First-principles data

* orthorhombic Bi2Se3 (Pnma), (100) surface, 17.5 Å film: optB86b-vdW (remark: doubtful: it includes the strain energy of another functional's geometry) specific surface energy 0.3 J/m2